Simulation summary

ZnBeSi₂N₄ [I4̄, #82] / HSE06 / HSE06 Fermi surface complexity factor for electrons: 1.1 / effective mass m* of electrons along the axis of smallest mass from the HSE06 hybrid functional: 0.36 m_0 / me* (HSE06, heaviest direction): 0.65 m_0 / smallest HSE06 direct gap between the first and second conduction bands near the band edge: 1.2 eV / assured electron Fermi-surface complexity factor Nv*K* at the HSE06 level: 1.1 / assured HSE06 electron DOS effective mass: 0.44 m_0
titanium tin oxide Ti₃SnO₈ [Immm, #71] / HSE06 / HSE06 Fermi surface complexity factor for electrons: 1.6 / effective mass m* of electrons along the axis of smallest mass from the HSE06 hybrid functional: 0.65 m_0 / me* (HSE06, heaviest direction): 5.76 m_0 / smallest HSE06 direct gap between the first and second conduction bands near the band edge: 0.19 eV / assured electron Fermi-surface complexity factor Nv*K* at the HSE06 level: 1.5 / assured HSE06 electron DOS effective mass: 1.26 m_0
Sr3Nd4O9 [Cc] / HSE06 (remark: without spin-orbit coupling) / HSE06 Fermi surface complexity factor for electrons: 1.2 / effective mass m* of electrons along the axis of smallest mass from the HSE06 hybrid functional: 1.28 m_0 / me* (HSE06, heaviest direction): 2.31 m_0 / smallest HSE06 direct gap between the first and second conduction bands near the band edge: 0.04 eV / assured electron Fermi-surface complexity factor Nv*K* at the HSE06 level: 1.2 / assured HSE06 electron DOS effective mass: 1.95 m_0
pyrochlore indium germanate / HSE06 / HSE06 Fermi surface complexity factor for electrons: 1 / effective mass m* of electrons along the axis of smallest mass from the HSE06 hybrid functional: 0.24 m_0 / me* (HSE06, heaviest direction): 0.24 m_0 / assured electron Fermi-surface complexity factor Nv*K* at the HSE06 level: 1 / assured HSE06 electron DOS effective mass: 0.24 m_0 / minimum direct CB1–CB2 splitting near the CBM (HSE06, up to 5 eV): 3.37 eV
yttrium gallium oxide Y₃GaO₆ [Cmc2₁, #36] / HSE06 / HSE06 Fermi surface complexity factor for electrons: 1 / effective mass m* of electrons along the axis of smallest mass from the HSE06 hybrid functional: 0.46 m_0 / me* (HSE06, heaviest direction): 0.49 m_0 / smallest HSE06 direct gap between the first and second conduction bands near the band edge: 0.92 eV / assured electron Fermi-surface complexity factor Nv*K* at the HSE06 level: 1 / assured HSE06 electron DOS effective mass: 0.47 m_0
zinc molybdenum oxide Zn₃Mo₂O₉ [P2₁/m, #11] / HSE06 / HSE06 Fermi surface complexity factor for electrons: 0.8 / effective mass m* of electrons along the axis of smallest mass from the HSE06 hybrid functional: 3.07 m_0 / me* (HSE06, heaviest direction): 11.71 m_0 / smallest HSE06 direct gap between the first and second conduction bands near the band edge: 0.08 eV / assured electron Fermi-surface complexity factor Nv*K* at the HSE06 level: 0.8 / assured HSE06 electron DOS effective mass: 3.51 m_0
Ti₄Sb₂O₁₁ [C2/c, #15] / HSE06 / HSE06 Fermi surface complexity factor for electrons: 2.2 / effective mass m* of electrons along the axis of smallest mass from the HSE06 hybrid functional: 0.66 m_0 / me* (HSE06, heaviest direction): 9.51 m_0 / smallest HSE06 direct gap between the first and second conduction bands near the band edge: 0.00 eV / assured electron Fermi-surface complexity factor Nv*K* at the HSE06 level: 2.2 / assured HSE06 electron DOS effective mass: 2.58 m_0
Y₆TeO₁₂ [R3̄, #148] / HSE06 / HSE06 Fermi surface complexity factor for electrons: 0.9 / effective mass m* of electrons along the axis of smallest mass from the HSE06 hybrid functional: 0.77 m_0 / me* (HSE06, heaviest direction): 1.08 m_0 / smallest HSE06 direct gap between the first and second conduction bands near the band edge: 1.85 eV / assured electron Fermi-surface complexity factor Nv*K* at the HSE06 level: 0.9 / assured HSE06 electron DOS effective mass: 0.81 m_0